Simulation summary

At the DD-PBE0 on HSE06 geometries level, F_{O}-N_{O} in baddeleyite-type hafnium dioxide (charge +1, spin 1/2, on the O site with 3 Hf at a mean 2.08 Å and the O site with 3 Hf at a mean 2.08 Å, about C1 symmetry, nucleus: O with 3 Hf at 2.03 to 2.15 Å, 2.72 Å from the atom with the most spin) (remark: this charge is never the stable one) shows a ¹⁷O isotropic hyperfine coupling constant of -15.2 MHz, an electron–nuclear dipolar coupling constant T for ¹⁷O (A∥ = A_iso + 2T) of -7.37 MHz, a CQ(¹⁷O) of 0.97 MHz and a net spin within the atom's Voronoi cell of 0.044 electrons.

According to r²SCAN, an O atom (bonded to 1 In, 2 Ga and 1 Zn at 1.88 to 2.23 Å) in amorphous InGaZnO4 of low density (5.53 g/cm³) (defect-free, quenched sample 2) (remark: such values missed their lab check; a learned potential made the glass) has a C_Q (e²qQ/h) of ¹⁷O of 2.90 MHz and an EFG asymmetry parameter η of 0.66.

At the r2SCAN+rVV10 level, the N_O defect at the (11-20) 180° domain wall in R3c LiNbO3 (Y wall, defect charge -1 e, site (0.875, 0.25, 0.625) of the paraelectric rhombohedral parent cell, A_wall = 82 Å² per defect) shows a shortest N bond length at the most stable site at the domain wall of 1.84 Å, a N Bader charge at the energetically favoured wall site of -1.45 e, a minimum bond length at N in the domain where the defect is lowest in energy of 1.84 Å and a Bader charge on N in the energetically favored domain of -1.47 e.

According to PBEsol (partly with r2SCAN force constants) + T-matrix and Boltzmann transport, the F_{i} defect in c-boron nitride (q = +1, defect density 1×10²⁰ cm⁻³, without phonon-carrier scattering) (remark: the same calculation in r2SCAN missed its lab check on dopants that give free carriers; the defect's scattering is probably a little low; from a small supercell, whose images affect the defect strongly) has a loss of lattice thermal conductivity (LTC) at 300 K of 46 % and an increase in thermal resistivity at 300 K of 0.97 m K/kW.

At the HSE06 level, Si-doped t-HfO2 (P42/nmc) with 6.25% cation substitution and 3.12% of O sites vacant, the vacancies left uncompensated (stress-free, Hf30Si2O62 SQS supercell, one configuration) (remark: not checked against measurements; the tetragonal cell is distorted, and is tetragonal only on average; the cell is held, and may deform if free) shows an ε∞ (mean) of 4.68.

At the r2SCAN-D4//ωB97X-D3(BJ) level, the gas-phase dissociation P2 → P + P (parent molecule: diphosphorus) (remark: not checked against measurements) shows a bond dissociation energy at 0 K of 4.83 eV.

According to ωB97M-V/SMD//B3LYP-D4 with 12 explicit outer waters, [Al(HO2)2(H2O)4]⁺(aq) (octahedral, singlet, ligand bound by 2 O, protonated at O ×2; ligand, in any protonation state: peroxide) has a total charge on the outer waters from IAO population analysis of 0.38 e.

According to binary-encounter-Bethe (BEB) theory on Hartree-Fock orbitals with an ωB97M-V threshold, gaseous AlH(CF3) (name: hydrido(trifluoromethyl)aluminium) (remark: not checked against measurements) has a peak electron-impact total ionization cross section (TICS) of 7.42 Å² and an energy of the electron-impact ionisation cross-section maximum of 92 eV.

According to B2GP-PLYP-D3(BJ)//ωB97X-D3(BJ), the gas-phase dissociative ionization e⁻ + OBr2 → BrO + Br⁺ + 2 e⁻ (remark: not checked against measurements) has a thermodynamic threshold (T = 0 K) of 12.99 eV.

At the ωB97M-V//ωB97X-D3(BJ) level, gaseous Mo(OH) (name: hydroxomolybdenum) shows a Mo 5s character of the excess-electron orbital in the relaxed anion of 87 %, a share of the attached electron's orbital in the relaxed anion not accounted for by the isolated atoms' occupied shells of 8 % and a r_rms of the extra electron's orbital in the relaxed anion of 2.8 Å.

At the transition-state theory on r2SCAN+rVV10 level, (cyclopentadienyl)tris(dimethylamido)hafnium adsorbed on bare Co(0001) slab (in-plane cell area 0.84 nm²) (remark: crowded by its periodic images) shows an Arrhenius activation energy Ea,des for desorption of the intact molecule, T = 250 °C of 2.00 eV, a log₁₀ of the Arrhenius prefactor for desorption of the intact molecule, in s⁻¹, at 250 °C of 22.6, a log10 of the molecular desorption rate constant in s⁻¹ at 150 °C of -1.2, a log10 of the molecular desorption rate constant in s⁻¹ at 250 °C of 3.3, a log10 of the molecular desorption rate constant in s⁻¹ at 350 °C of 6.4 and a log10 of the molecular desorption rate constant in s⁻¹ at 450 °C of 8.6.

At the r²SCAN level, defect-free O site near the all-amorphous interface of HfO2 on InGa3Zn2O8 (0.9 Å into the amorphous HfO2 from interface 2, total charge +1, reaction: O-H → H on another O, sought towards the channel's middle) (remark: one path at one site in one model; the reactants have a lower arrangement; only H's modes are counted; not checked against measurements) shows a vibrational zero-point term in the forward activation barrier for ¹H of -0.139 eV, a forward-barrier shift from zero-point motion with deuterium of -0.098 eV, a zero-point energy correction to the reverse barrier for hydrogen of -0.145 eV, a ΔZPE of the reverse barrier with deuterium of -0.102 eV, a reaction-energy shift from zero-point motion for ¹H of 0.006 eV and a difference in zero-point energy between products and reactants, with deuterium of 0.004 eV.

At the r²SCAN level, the Sb_{Si} defect in alpha-quartz silicon dioxide (net magnetization 0 μB (q = +1), 1 μB (q = 0)) (remark: one vibration describes it poorly; such values missed their lab check) shows a Huang-Rhys parameter for charge state +1, from the relaxed geometry of charge state 0 of 74, an effective phonon energy at charge +1, +1/0 configuration coordinate of 22 meV, a Huang-Rhys parameter for charge state 0, from the relaxed geometry of charge state +1 of 52, an effective phonon energy at charge 0, +1/0 configuration coordinate of 27 meV, a full width at half maximum of the emission band at 0 K for electron capture at charge +1 of 0.49 eV and an emission bandwidth at 0 K for hole capture by a center of charge 0 of 0.60 eV.

According to HSE06 ΔSCF, a Si atom (bonded to 1 H at 1.48 Å and 3 Si at 2.35 to 2.36 Å; 1.0 Å into the Si from the interface) in a stack of SiO2 on Si(001) under 1.5% biaxial tension (remark: atoms' shifts narrowly missed their lab check; one small model of the interface; the frozen core made Si's shifts 12% too large in test molecules) has a Si 2p CLS vs. mean BE inside the Si of -0.02 eV.

At the harmonic transition-state theory on RPBE//rev-vdW-DF2 level, the reaction BO* → B* + O* on Ru(10-15) (remark: the barrier may be too low, as DFT didn't follow the whole path) shows a 200 °C forward rate constant, log10(k/s⁻¹) of -4.5, a 300 °C forward rate constant, log10(k/s⁻¹) of -1.5, a 400 °C forward rate constant, log10(k/s⁻¹) of 0.6 and a log10 of the reverse rate coefficient in s⁻¹ per surface site at 300 °C, for unit coverages of the reacting species of 2.4.

At the HSE06-D3(BJ)//r2SCAN+rVV10 level, the reaction GeCl4 → GeCl3* + Cl* on pristine Si(100) with tilted dimers in a p(2×2) arrangement (in-plane cell area 1.18 nm²) (remark: r2SCAN+rVV10 missed its lab check on barriers; a lower path may exist) shows an energy of the transition state with respect to the separated reactants of -0.53 eV.

At the HSE06 level, Fe on Zr's site in monoclinic ZrO2 (P21/c) (charge -1, spin 5/2, about C1 symmetry, nucleus: O with 3 Zr at 2.12 to 2.20 Å and 1 Fe at 2.34 Å, 2.34 Å from the atom with the most spin) shows a ¹⁷O principal hyperfine coupling constant (smallest in magnitude) of -4.35 MHz, an intermediate-magnitude principal value of the ¹⁷O hyperfine tensor of -4.45 MHz, a principal component of A(¹⁷O) with the largest absolute value of -9.65 MHz and a core spin-polarisation contribution to A_iso(¹⁷O) of 1.04 MHz.

At the rev-vdW-DF2 level, SiCl on Si-terminated MnP-type RhSi(011), axes b < a < c shows a net QTAIM charge on the adsorbate of 0.31 e, an adsorption-induced work function change at a coverage of one adsorbate per 1.58 nm² of 0.10 eV and a highest harmonic wavenumber of the adsorbate of 526 cm⁻¹.

According to rev-vdW-DF2//r2SCAN+rVV10, the reaction butanal → C4H7O* + H* (by C-H scission) on TiN(111) with a full monolayer of O at the next-layer N lattice sites and 1/3 ML H bonded to O (in-plane cell area 0.93 nm²) (remark: not checked against measurements) has a ΔEr for forming the adsorbed products from the non-interacting reactants of 1.91 eV.

At the r2SCAN+rVV10 level, Hf0.5Zr0.5O2:Ca (Pca2₁, 3.12% cation-site substitution, 1.56% of O sites vacant for charge balance) (mechanically free, single Zr16Hf15CaO63 SQS, monodomain, long axis as 1, polarization as 3, sign of P taken from the fluorite reference) (remark: not checked against measurements) shows a C44 of 88 GPa, a C55 of 85 GPa and a C66 of 120 GPa.

According to r²SCAN, an O atom (bonded to 1 In and 2 Ga; 3.15 Å from the defect) at an O vacancy holding two H (charge 0; as two H on metals; the missing O was bonded to 1 In and 2 Ga; nearest metals Ga at 1.9 Å, In at 2.4 Å, In at 3.1 Å, Ga at 3.3 Å and Ga at 3.4 Å) in amorphous indium-gallium oxide (1:2 In:Ga) (remark: such values missed their lab check; a learned potential made the glass; includes a lasting rearrangement of the glass) has a C_Q (e²qQ/h) of ¹⁷O of -4.49 MHz and an EFG asymmetry parameter η of 0.64.

According to ωB97X-D3(BJ), gaseous MeCp (name: methylcyclopentadienyl radical) has a C-H bond length (min.) of 1.091 Å, a length of the longest C–H bond of 1.104 Å, a shortest C–C bond of 1.363 Å and a max. bond length d(C-C) of 1.491 Å.

At the r2SCAN-D4//PBE0-D3(BJ) level, the gas-phase reaction Ru(EtCp)(dmpd) → Ru(EtCp) + dmpd (dmpd: 2,4-dimethylpentadienyl) (remark: not checked against measurements) shows a ΔHr(T = 298 K) of 499.0 kJ/mol.

At the r2SCAN-D4//ωB97X-D3(BJ) level, gaseous Cr(PF3)2⁻ (sextet, anion of: bis(trifluorophosphine)chromium) (remark: the quartet is spin-contaminated, so the true gap may differ much) shows an electronic energy of the quartet relative to the sextet of 0.55 eV.

At the HSE06//r2SCAN+rVV10 level, the removal of one surface atom as SiCl2(g) on O-modified Cl:Si0.5Ge0.5(100)-(2×1) (13.1 O adsorbed per nm², initially one Cl per dimer atom) (1.23 nm² slab cell) (remark: not checked against measurements; a rebuilt layer, which a real surface needn't reach; an upper bound; one random arrangement of the alloy) shows a ΔE_removal at the most favorable site found, with any ligands drawn from the surface of 4.15 eV.

According to PBE0-D3(BJ)//ωB97X-D3(BJ), gaseous MoH2F3⁻ (triplet, anion of: trifluorodihydridomolybdenum) (remark: the singlet is spin-contaminated, so the true gap may differ much) has a S–T gap E_singlet − E_triplet (without ZPVE) of 0.21 eV.

According to LAK, ThSi2-type barium digermanide (at the r2SCAN equilibrium geometry) has a mean Fermi velocity vF of 4.94 ×10⁵ m/s.

At the scalar-relativistic r2SCAN level, an isolated pair of neutral H and W atoms (lowest electronic state found, spin-unrestricted) shows a number of unpaired electrons (nα − nβ) at r = 1.3 Å of 5 and a number of unpaired electrons (nα − nβ) at r = 1.4 Å of 5.

According to PBEsol ΔSCF on r2SCAN+rVV10 geometries, an F atom (in F5Mo; bonded to Mo; F-Mo 1.91 Å) of the adsorbed product of the step N-H* + MoF6 → N-MoF5* + HF on β-Si3N4(0001) with 6.0 NH2 and 6.0 NH per nm² (coverage 0.67 per nm²) (remark: its lab check passed, but had no case like this; the product may have lower forms; less sure, as electrons probably drifted into a level that the hole pulls down) has a BE(F 1s) relative to E_vac of the surface prior to adsorption (single-line experimental calibration) of 686.83 eV.

According to r2SCAN+rVV10, Ce-doped polar orthorhombic Hf0.5Zr0.5O2 (Pca2₁) with Ce on 6.25% of cation sites ((001) thin film under -2% epitaxial strain, equal biaxial, one Hf15Zr15Ce2O64 SQS supercell, single-domain, Cartesian 1 along the longest lattice vector of the polar cell, 3 along +P with fluorite as the zero of polarization) (remark: not checked against measurements) has a C11 of 447 GPa, a C22 of 402 GPa, a C33 of 416 GPa, a C23 of 153 GPa, a C13 of 144 GPa and a C12 of 200 GPa.

According to PBEsol, S hopping between interstitial positions in c-indium sesquioxide (path: the lowest for long-range travel, charge +2) (remark: a rival form or path lies close; not checked against measurements) has a volume of migration, defined as +∂Em/∂p of -0.7 Å³, a lowest slope of migration energy vs. tensile biaxial strain in the (001) plane among hop orientations of -56 meV/%, a highest slope of migration energy vs. tensile biaxial strain in the (001) plane among hop orientations of 133 meV/%, a min. dE_m/dε over orientations (uniaxial stress ∥ [110], tensile ε > 0) of -95 meV/% and a max. dE_m/dε over orientations (uniaxial stress ∥ [110], tensile ε > 0) of 78 meV/%.

According to B3LYP-D4/C-PCM, the second intermediate in the aqueous cleavage of the Si-O bond of Si(OSiH3)3-OSiH3 (a cluster model of SiO2) by HF with H3O⁺ (3 further explicit waters, etchant at 1 mol/L, its parts already together, associative path; at this point: adduct) has a length of the Si–O bond to the leaving group of 1.985 Å, an interatomic distance between Si and F in the new bond of 1.696 Å and an angle between the newly formed bond and the leaving-group bond of 178 °.